Crystal; Space group; Functional; Remark; Phonon-limited electrical resistivity along a at 295 K [μΩ cm]; Electrical resistivity due to phonon scattering at 295 K, current along c [μΩ cm]; Orientationally averaged phonon-limited resistivity at 295 K [μΩ cm]
CPbTi2 MAX phase; -; r2SCAN + Boltzmann transport; this method missed its lab check; 14.7; 56.7; 19.5
BaAg5; P6/mmm; r2SCAN with spin–orbit coupling + Boltzmann transport; the same calculation in r2SCAN missed its lab check; 39.9; 12.9; 23.5